compound  system  functional  E(anion//anion) − E(anion//neutral) [eV]
gaseous Cr(CO)4(CNMe)  name: tetracarbonyl(methyl isocyanide)chromium  ωB97M-V//ωB97X-D3(BJ)  -0.29